Simulation summary

crystal	symmetry	case	theory	result
GaSF	R3m	sheet, 2 layers	HISS	calculated lowest direct bandgap 1.716 eV
Br3KSn	Cmcm	-	HSE06	calculated lowest direct bandgap 2.868 eV; reciprocal of the direction-averaged inverse hole effective mass 0.531 m_0
AgAl2CuTe4	I-42m	(100)-oriented surface, t_film = 12.1 Å	HSEsol	calculated lowest direct bandgap 1.390 eV
CsInP2Zn	C2/m	-	r²SCAN	calculated lowest direct bandgap 1.307 eV
CdS3SeZn3	Cm	(010)-oriented surface, t_film = 5.9 Å	HSE06	calculated lowest direct bandgap 3.394 eV
AsLaP	P2_1/c	(001)-oriented surface, t_film = 10.1 Å	r²SCAN	calculated lowest direct bandgap 0.678 eV
Al2Ga3InP6	C2	-	N12-SX	calculated lowest direct bandgap 2.537 eV
AuNbS3	P2_1/m	freestanding sheet, number of layers: 2	r2SCAN+rVV10	calculated lowest direct bandgap 0.433 eV